Calculations on Zn2VO4 in Imma with harmonic phonons (r2SCAN, with PBEsol+U's Born charges) yield a zero-point energy by r2SCAN of 63.5 meV per atom, a top of the phonon spectrum by r2SCAN of 734 cm⁻¹, a lowest phonon among the waves that double the cell (negative if imaginary) by r2SCAN of 72 cm⁻¹, a ratio of the lowest phonon gap's upper edge to its lower (1 if there is no gap) by r2SCAN of 1.01 and a harmonic heat capacity per volume at 298 K by r2SCAN of 3.071 MJ/(m³·K).